Calculated properties

Crystal & Symmetry & System & Functional & Remark & Result \\
\hline
Al$_{3}$Te$_{4}$ & C2/m & - & SG4 & - & DOS within ~0.4 eV of E$_{F}$ 0.217 states/eV per atom \\
Sr$_{3}$Al$_{2}$Ge$_{4}$ & C2/m & zinc substituting for aluminum, 1 in 6 & optB88-vdW & doubtful: it includes the strain energy of another functional's geometry & substitution energy E$_{sub}$ 0.3 eV \\
CaGeO$_{3}$ perovskite & Pnma & phosphorus substituting for oxygen (4-fold site), 1 in 24 & WC & doubtful: it includes the strain energy of another functional's geometry & substitution energy E$_{sub}$ 7.2 eV \\
CdAlSbS & R3m & - & PET-OMat-S (machine-learned potential) & - & formation energy per atom -0.4 eV atom⁻¹ \\
LaYBiTe & R3m & phosphorus substituting for tellurium, 1 in 7 & DFT (LDA) & - & DOS within ~0.4 eV of E$_{F}$ 0.376 states/eV per atom \\
orthorhombic perovskite YbCrO$_{3}$ & - & sulfur substituting for oxygen (5-fold site), 1 in 24 & DFT-HSE06 & 4f levels left out; 4f moments left out & calculated largest eigenvalue gap in the neighborhood of the Fermi level 3.573 eV; calculated E$_{LUMO}$ − E$_{HOMO}$ 3.573 eV; net spin magnetisation per cell 24 Bohr magnetons; largest atomic spin magnetic moment 2.842 Bohr magnetons \\
Cu2ZnSiSe4 & Pmn21 & Bi substituting for Se (site 3 of 3), 1 in 16 & PBEsol+D3(BJ) & - & net spin magnetisation per cell 0.939 Bohr magnetons; largest atomic spin magnetic moment 0.139 Bohr magnetons \\
MnAuCuAl & F$\bar{4}$3m & - & SOGGA & doubtful & DOS within ~0.4 eV of E$_{F}$ 0.340 states/eV per atom; spin polarisation of the electronic states near the Fermi level -18.85 % \\
Ba$_{4}$Ir$_{3}$RhSb$_{4}$F$_{4}$ & I$\bar{4}$2m & - & DFT (LDA) & doubtful: it includes the strain energy of another functional's geometry & E$_{mix}$ (ref. BaRhSbF and BaIrSbF, both P4/nmm) -0.728 meV per atom \\
Ga$_{5}$AlN$_{5}$As & P3m1 & neutral vacant gallium site (site 2 of 5), 48-atom cell & TPSSh & doubtful & net spin magnetisation per cell 0.500 Bohr magnetons; largest atomic spin magnetic moment 0.132 Bohr magnetons \\
CsLiGeF$_{6}$ & C2 & - & DFT-r2SCAN & - & energy at which optical absorption first reaches 10 per micrometre 8.088 eV; spectral reflectance at 589 nm 2.959 %; index of refraction n for 589 nm light 1.415; optical extinction coefficient at a wavelength of 589 nm 0.000; index of refraction n for 193 nm light 1.520; optical extinction coefficient at a wavelength of 193 nm 0.000 \\
PtPdAuGa & P4mm & - & r²SCAN+rVV10 & - & DOS within ~0.4 eV of E$_{F}$ 0.259 states/eV per atom \\
BaPtBi & P$\bar{6}$m2 & neutral platinum-on-bismuth antisite, 24-atom cell & DFT-r2SCAN & - & DOS within ~0.4 eV of E$_{F}$ 0.632 states/eV per atom \\
ThCd$_{2}$(11$\bar{2}$0) & P6/mmm & 5.0 Å film & HISS & - & work function Φ 3.9 eV \\
La4Cu3Bi8 & P-4m2 & neutral Cu vacancy (site 1 of 3), 30-atom cell & DFT (LDA) & - & DOS within ~0.4 eV of E$_{F}$ 0.433 states/eV per atom \\
Cr$_{2}$HfVN$_{4}$(11$\bar{2}$0) & R3m & 4.5 Å film & DFT-r2SCAN & doubtful & surface energy σ 2.5 J/m^2 \\
BaZnTiSe$_{4}$(101) & P4/nbm & 9.6 Å film & DFT-PBEsol & - & surface energy σ 0.5 J/m^2 \\
MgCd$_{2}$SeTe$_{2}$ & C2 & neutral lithium in an interstitial position, 24-atom cell, from the pure elements & DFT (LDA) & doubtful: it includes the strain energy of another functional's geometry & formation energy E$_{f}$ -0.7 eV \\
RuAl$_{8}$ & - & (100) thin film, about 13 Å thick ({110} on the underlying cubic axes), with Co for the outermost Al & DFT-r2SCAN & doubtful & work function Φ 4.4 eV \\
Sc$_{9}$In$_{3}$O$_{2}$ & P$\bar{3}$m1 & nitrogen substituting for oxygen, 1 in 4 & SG4 & - & DOS within ~0.4 eV of E$_{F}$ 0.883 states/eV per atom \\
Zr6C3O2 & C2/m & - & DFT-r2SCAN & - & formation energy per atom -1.7 eV atom⁻¹ \\
alpha-Zn$_{3}$V$_{2}$O$_{8}$ & - & iridium substituting for zinc (site 2 of 2), 1 in 6 & PBEsol+DMFT & - & long-time d-shell moment in the paramagnet (maximum over sites) 0.536 Bohr magnetons; max. instantaneous d moment 1.544 Bohr magnetons \\
Ta2CuAl5 & P4/mmm & Au substituting for Cu, 1 in 4 & DFT-r2SCAN & - & DOS within ~0.4 eV of E$_{F}$ 0.512 states/eV per atom \\
Bi$_{8}$SeS$_{5}$Te$_{6}$ & Pm & - & rev-vdW-DF2 & - & formation energy per atom -0.4 eV atom⁻¹ \\